DFT results

Ru (elemental ruthenium) (P6$_3$/mmc, hexagonal), ordered alloy with W substituting for 1 of 16 Ru atoms, Ru$_{15}$W (P$\bar{6}$m2), uncharged cell, stretched in the [0001] direction with all other strains free to relax by DFT-PBEsol (remark: not checked against measurements; earlier instabilities weren't tested; the pure host has one before its peak; too small to tell from the k-mesh's error) → change in the ideal tensile strength from the pure host's -0.6 %